Simulation summary

Calculations on neutral niobium on the molybdenum site (Nb(Mo)) in NbMoPt₂Al₄ intermetallic [Pmm2, no. 25] (simulation box of 32 atoms) with HSEsol (remark: doubtful: a reported test of magnetic order or of stability may not show what is said of it) yield a density of electronic states g(E) within roughly 0.4 eV on either side of the Fermi level of 0.402 states/eV per atom.

Calculations on neutral tin on the sulfur site (Sn(S)) (next to 1 Nb and 2 Sn) in SnHfNb₂S₈ (tin hafnium niobium sulfide) [P2/m, no. 10] (simulation box of 24 atoms) with r2SCAN+D3(BJ) yield a density of electronic states g(E) within roughly 0.4 eV on either side of the Fermi level of 0.336 states/eV per atom.

With TM, we obtain for Hg substituting for Au (site 2 of 2) in Ba6IrPtAu2 [R3] (25% Hg) a density of electronic states g(E) within roughly 0.4 eV on either side of the Fermi level of 0.689 states/eV per atom.

Calculations on Cd substituting for Ca in CaMgNi2In4 [Amm2] (1 in 4) with r²SCAN yield a density of electronic states g(E) within roughly 0.4 eV on either side of the Fermi level of 0.413 states/eV per atom.

Calculations on Re substituting for Fe in FePt3 [P4/mmm] (1 in 8) with r²SCAN yield a density of electronic states g(E) within roughly 0.4 eV on either side of the Fermi level of 0.770 states/eV per atom, a spin polarisation in the vicinity of the Fermi level of -7.44 %, a total magnetic moment per cell of 4.894 μ_B and a largest single-site spin moment (m_max) of 3.533 μ_B.

With r²SCAN, we obtain for Sr₂Pd₄Zn₃Al intermetallic [P4̄m2, no. 115] a density of electronic states g(E) within roughly 0.4 eV on either side of the Fermi level of 0.356 states/eV per atom.

With LDA, we obtain for Mo substituting for V in Nb2V3Al [R-3m] (1 in 12) a density of electronic states g(E) within roughly 0.4 eV on either side of the Fermi level of 1.047 states/eV per atom.

Calculations on Zr substituting for W in WAlO4 [Cmmm] (1 in 4) with GGA-PBEsol (remark: doubtful: the cells may differ in a second way, such as a distortion that only some of them made, so their differences needn't come from the stated change) yield a density of electronic states g(E) within roughly 0.4 eV on either side of the Fermi level of 0.017 states/eV per atom.

Calculations on Au substituting for Ni in ZrNi4In [F-43m] (1 in 16) with LDA yield a density of electronic states g(E) within roughly 0.4 eV on either side of the Fermi level of 0.843 states/eV per atom.

Calculations on an indium atom occupying a gallium lattice site (In(Ga)) (site 2 of 3) in U₂RuGa₈ intermetallic [P4/mmm, no. 123] (12.5% In doping) with GGA-PBEsol (remark: not the ground state) yield a density of electronic states g(E) within roughly 0.4 eV on either side of the Fermi level of 1.204 states/eV per atom, a spin polarisation in the vicinity of the Fermi level of 39.30 %, a total magnetic moment per cell of 3.715 μ_B and a largest single-site spin moment (m_max) of 1.675 μ_B.

Calculations on a neutral missing silver atom (v(Ag)) (site 5 of 7) in AuAg₁₄Bi intermetallic [Amm2, no. 38] (simulation box of 32 atoms) with BLYP yield a density of electronic states g(E) within roughly 0.4 eV on either side of the Fermi level of 0.295 states/eV per atom.

Calculations on a neutral missing scandium atom (v(Sc)) (8-fold site) in Sc₃CoCu₂ intermetallic [Cmmm, no. 65] (simulation box of 24 atoms) with GGA-PBEsol yield a density of electronic states g(E) within roughly 0.4 eV on either side of the Fermi level of 0.804 states/eV per atom, a total magnetic moment per cell of 0.000 μ_B and a largest single-site spin moment (m_max) of 0.000 μ_B.